Computed values

polar Pca2₁ phase of HfO2 with 6.25 cat.% Y and 6.25 cat.% V, 0 GPa, Hf28Y2V2O64 quasirandom supercell, single configuration by r²SCAN+rVV10 => mean Bader net atomic charge on yttrium 2.25 e, mean Bader net atomic charge on hafnium 2.73 e, mean Bader net atomic charge on vanadium 2.36 e, mean Bader net atomic charge on oxygen -1.34 e